Compound, Symmetry, Case, expt., Theory, Remark, Result
WPI, P-6m2, -, -, rev-vdW-DF2, -, ρ_calc 9.294 g/cc; average nearest-neighbor distance ⟨d_NN⟩ 2.631 Å; length of lattice vector a 3.375 Å; c-axis length 12.38 Å; ⟨d⟩ from the W site to its 6 NNs 2.631 Å
Cd2STe, C2/m, -, -, PBEsol, -, ρ_calc 6.798 g/cc; average nearest-neighbor distance ⟨d_NN⟩ 2.727 Å; length of lattice vector a 7.057 Å; b-axis length 12.16 Å; c-axis length 6.935 Å; conventional unit-cell parameter β 108.8 degrees
cubic perovskite NaNbO3, -, -, "a = 3.9 Å (perovskite (E2_1), indexed as cubic perovskite type); NaNbO3 (orthorhombic, Pbcm): density 4.55 g/cm³", LDA, -, ρ_calc 4.600 g/cc; average nearest-neighbor distance ⟨d_NN⟩ 2.110 Å; length of lattice vector a 3.897 Å; ⟨d⟩ from the Nb site to its 6 NNs 1.948 Å
Zn2Ga2C3 (zinc gallium carbide), R3m, -, -, PBEsol, -, ρ_calc 5.972 g/cc; average nearest-neighbor distance ⟨d_NN⟩ 2.007 Å; length of lattice vector a 3.367 Å; c-axis length 26.02 Å; ⟨d⟩ from the Ga site to its 4 NNs 2.072 Å
TaSi2C3, Imm2, -, -, rev-vdW-DF2, -, ρ_calc 6.533 g/cc; average nearest-neighbor distance ⟨d_NN⟩ 1.822 Å; length of lattice vector a 2.786 Å; b-axis length 3.088 Å; c-axis length 16.14 Å; ⟨d⟩ from the Ta site to its 2 NNs 2.082 Å
Cd2Bi intermetallic, Fmmm, -, -, PBE, doubtful, ρ_calc 9.056 g/cc; average nearest-neighbor distance ⟨d_NN⟩ 3.129 Å; length of lattice vector a 4.510 Å; b-axis length 5.104 Å; c-axis length 13.82 Å; minimum distance from Bi to any other atom 3.324 Å
SiC, P63/mmc, -, "SiC (phase not stated): density 3.211 g/cm³ (black abrasive grain, 98.7% SiC)", PBEsol, -, ρ_calc 3.987 g/cc; average nearest-neighbor distance ⟨d_NN⟩ 2.029 Å; length of lattice vector a 2.853 Å; c-axis length 4.737 Å; minimum distance from Si to any other atom 2.029 Å
Mg4SSe2Te, Pm, -, -, PBE, -, ρ_calc 3.127 g/cc; average nearest-neighbor distance ⟨d_NN⟩ 2.556 Å; length of lattice vector a 6.908 Å; b-axis length 4.282 Å; c-axis length 7.447 Å; conventional unit-cell parameter β 90.00 degrees
TaSiC2, P3m1, -, -, r2SCAN, -, ρ_calc 7.910 g/cc; average nearest-neighbor distance ⟨d_NN⟩ 1.968 Å; length of lattice vector a 3.209 Å; c-axis length 10.97 Å; ⟨d⟩ from the Ta site to its 4 NNs 2.069 Å
CoPdGeSi, Pmn21, -, -, PBEsol, -, ρ_calc 8.119 g/cc; average nearest-neighbor distance ⟨d_NN⟩ 2.340 Å; length of lattice vector a 3.312 Å; b-axis length 5.433 Å; c-axis length 6.048 Å; ⟨d⟩ from the Pd site to its 10 NNs 2.606 Å
GaAlP2 (gallium aluminum phosphide), Cm, -, -, LDA, -, ρ_calc 3.322 g/cc; average nearest-neighbor distance ⟨d_NN⟩ 2.339 Å; length of lattice vector a 19.83 Å; b-axis length 3.818 Å; c-axis length 6.285 Å; conventional unit-cell parameter β 90.00 degrees
GeS, F-43m, -, "GeS (amorphous): density 3.31 g/cm³ (red-brown form, specific gravity)", rev-vdW-DF2, -, ρ_calc 3.121 g/cc; average nearest-neighbor distance ⟨d_NN⟩ 2.625 Å; length of lattice vector a 6.062 Å; minimum distance from Ge to any other atom 2.625 Å
TiO2, P6222, -, TiO2 (phase not stated): density 4.25 g/cm³ (theoretical density), PBEsol, -, ρ_calc 2.243 g/cc; average nearest-neighbor distance ⟨d_NN⟩ 1.808 Å; length of lattice vector a 5.713 Å; c-axis length 6.274 Å; ⟨d⟩ from the Ti site to its 4 NNs 1.808 Å
InGaBAs3, P3m1, -, -, PBE, -, ρ_calc 5.232 g/cc; average nearest-neighbor distance ⟨d_NN⟩ 2.325 Å; length of lattice vector a 3.950 Å; c-axis length 9.870 Å; ⟨d⟩ from the B site to its 4 NNs 2.289 Å
Li2IrZn, F-43m, -, -, PBEsol, doubtful, ρ_calc 8.631 g/cc
BiRuO3 (bismuth ruthenium oxide), R3m, -, -, PBEsol, -, ρ_calc 9.473 g/cc; average nearest-neighbor distance ⟨d_NN⟩ 2.044 Å; length of lattice vector a 5.729 Å; c-axis length 6.625 Å; ⟨d⟩ from the Ru site to its 6 NNs 2.010 Å
Pb6Zn2S3Se5, Pm, -, -, r2SCAN, -, ρ_calc 7.044 g/cc; average nearest-neighbor distance ⟨d_NN⟩ 2.687 Å; length of lattice vector a 7.235 Å; b-axis length 4.175 Å; c-axis length 14.76 Å; conventional unit-cell parameter β 99.44 degrees
cubic Laves phase LuAl2, Fd-3m, +0.75% biaxial strain in the (001) plane, unstrained LuAl2 (Fd-3m): density 6.552 g/cm³ (X-ray density), PBE, -, ρ_calc 6.435 g/cc; average nearest-neighbor distance ⟨d_NN⟩ 2.904 Å; shortest Lu–neighbor distance in the first coordination shell 3.213 Å; longest Lu bond length in the first coordination shell 3.373 Å; ε_⊥ (normal to the (001) plane) -0.312 %
CuCoPtNi intermetallic, Pmmm, -, -, PBEsol, -, ρ_calc 13.08 g/cc; average nearest-neighbor distance ⟨d_NN⟩ 2.556 Å; length of lattice vector a 3.584 Å; b-axis length 3.645 Å; c-axis length 3.656 Å; ⟨d⟩ from the Cu site to its 12 NNs 2.566 Å
hcp Cd, -, -, "density 8650 kg/m³ (hcp, 293 K), a = 2.979, c = 5.618 Å", PBEsol, -, ρ_calc 8.863 g/cc; average nearest-neighbor distance ⟨d_NN⟩ 2.947 Å; length of lattice vector a 2.947 Å; c-axis length 5.602 Å; ⟨d⟩ from the Cd site to its 12 NNs 3.112 Å
AgSn3 intermetallic, Cmmm, -, -, r2SCAN, -, ρ_calc 7.796 g/cc; average nearest-neighbor distance ⟨d_NN⟩ 3.231 Å; length of lattice vector a 6.566 Å; b-axis length 8.750 Å; c-axis length 3.441 Å; ⟨d⟩ from the Sn site to its 12 NNs 3.275 Å
Ge2SbTe2I3, Cmcm, -, -, rev-vdW-DF2, -, ρ_calc 5.762 g/cc; average nearest-neighbor distance ⟨d_NN⟩ 2.960 Å; length of lattice vector a 4.299 Å; b-axis length 13.26 Å; c-axis length 18.26 Å; ⟨d⟩ from the Te site to its 4 NNs 2.951 Å
Cu2InAlS4 (copper indium aluminum sulfide), I-4, -, -, PBEsol, -, ρ_calc 4.254 g/cc; average nearest-neighbor distance ⟨d_NN⟩ 2.302 Å; length of lattice vector a 5.368 Å; c-axis length 10.76 Å; ⟨d⟩ from the S site to its 4 NNs 2.329 Å
ZnCl2 (zinc chloride), R-3m, -, ZnCl2 (phase not stated): density 2.9 g/cm³ (298 K), PBE+D3(BJ), -, ρ_calc 3.549 g/cc; average nearest-neighbor distance ⟨d_NN⟩ 2.469 Å; length of lattice vector a 3.554 Å; c-axis length 17.48 Å; minimum distance from Zn to any other atom 2.469 Å
C, Ia-3, +1.2% biaxial strain in the (110) plane, "unstrained C (hexagonal (graphite), P63/mmc): density 2.25 g/cm³", r2SCAN, -, ρ_calc 3.486 g/cc; average nearest-neighbor distance ⟨d_NN⟩ 1.455 Å; shortest C–neighbor distance in the first coordination shell 1.452 Å; longest C bond length in the first coordination shell 1.651 Å; ε_⊥ (normal to the (110) plane) -0.087 %
TiAuLi2, P4/mmm, -, -, PBEsol, -, ρ_calc 6.968 g/cc; average nearest-neighbor distance ⟨d_NN⟩ 2.641 Å; length of lattice vector a 3.200 Å; c-axis length 6.023 Å; ⟨d⟩ from the Li site to its 14 NNs 2.901 Å
AuNiAl4 intermetallic, Cccm, -, -, PBEsol, -, ρ_calc 6.567 g/cc; average nearest-neighbor distance ⟨d_NN⟩ 2.547 Å; length of lattice vector a 5.016 Å; b-axis length 8.647 Å; c-axis length 8.479 Å; ⟨d⟩ from the Ni site to its 10 NNs 2.555 Å
InGaAlSb3 (indium gallium aluminum antimonide), Cm, -, -, r2SCAN, -, ρ_calc 5.136 g/cc; average nearest-neighbor distance ⟨d_NN⟩ 2.689 Å; length of lattice vector a 14.74 Å; b-axis length 4.446 Å; c-axis length 6.292 Å; conventional unit-cell parameter β 115.2 degrees
MgCO3, Pnma, -, "MgCO3 (magnesite, R-3c): density 3 g/cm³ (specific gravity)", PBE, -, ρ_calc 2.820 g/cc; average nearest-neighbor distance ⟨d_NN⟩ 1.457 Å; length of lattice vector a 5.928 Å; b-axis length 7.644 Å; c-axis length 4.383 Å; ⟨d⟩ from the Mg site to its 6 NNs 2.130 Å
TiP (titanium phosphide), Fm-3m, -, TiP (P63/mmc): density 4.269 g/cm³ (X-ray), PBE, -, ρ_calc 4.224 g/cc; average nearest-neighbor distance ⟨d_NN⟩ 2.493 Å; length of lattice vector a 4.986 Å; ⟨d⟩ from the P site to its 6 NNs 2.493 Å
PtPb4, Ccce, -, -, PBEsol, -, ρ_calc 12.69 g/cc; average nearest-neighbor distance ⟨d_NN⟩ 2.877 Å; length of lattice vector a 6.662 Å; b-axis length 12.09 Å; c-axis length 6.657 Å; ⟨d⟩ from the Pb site to its 2 NNs 2.886 Å
Heusler MnCo2Ga, Fm-3m, -, "a = 5.77 Å (L21, 298 K)", PBEsol, -, ρ_calc 8.904 g/cc; average nearest-neighbor distance ⟨d_NN⟩ 2.449 Å; length of lattice vector a 5.656 Å; ⟨d⟩ from the Ga site to its 8 NNs 2.449 Å